Calculated properties

r²SCAN run on Sr3BiO6 (R-3), +1% uniaxial strain along [0001] (remark: doubtful: the average over energy may be far from the value at the Fermi level itself, and can even change the other way) finished: DOS within ~0.2 eV of EF = 1.175 states/eV per atom
GGA-PBEsol run on tetragonal Rh8Cu (I4/mmm), +3% [001]/[100] shear strain finished: DOS within ~0.2 eV of EF = 1.668 states/eV per atom, energy difference ΔE with respect to the unstrained lattice = 6.194 meV atom⁻¹, stress in shear = 4.903 GPa